Computed values

crystal  space group  method  result
SrYb4Si5O17  No. 11  r²SCAN  density ρ 5.70 g/cc; decomposition energy (negative if stable) 1 meV/atom; atomization energy per atom 6.31 eV per atom
Mg3B2N4  No. 132  r²SCAN  density ρ 1.88 g/cc; atomization energy per atom 5.06 eV per atom